Calculated properties

Formula  Symmetry  Case  Functional  Remark  Result
Be2TaBO6  Ibam  -  r²SCAN  -  magnetic moment 0.00 μB/atom
AlHf₃S₆ (001) surface  #141  -  r2SCAN+rVV10  -  surface energy 0.53 J/m2
Zn₄BiSb₇  #4  -  HSE  -  calculated least direct gap 1.29 eV
ScGa₃N₄  #8  -  r²SCAN  without LO-TO splitting  highest zone-center phonon 699 cm-1
TiBeSi  #194  -  r²SCAN  -  resistivity at 300 K of a square wire 8 nm wide in r2SCAN 29.6 μΩ cm
MoReAl2Si2  P4mm  -  r²SCAN  -  volume 13.9 Å³/atom
Ge₉Si  #63  -  r²SCAN  -  volume 22.9 Å³/atom
AcAlN2  P212121  -  DD-RSH-CAM with spin-orbit coupling  -  calculated excess of the least direct gap over the band gap by DD-RSH-CAM 0.00 eV
Li2PtSi  P4/mmm  (111) surface  GGA-PBEsol  perhaps lowered by a distortion  surface energy 0.38 J/m2
Hf₂Fe₃Co  #194  -  r²SCAN  -  shear modulus 81 GPa; Young's modulus 207 GPa
Cs3GeTe3  C2/c  -  r2SCAN+rVV10  -  shear modulus 8 GPa; Young's modulus 21 GPa
MgTlAs  #129  -  r2SCAN+rVV10  -  formation energy -0.40 eV/atom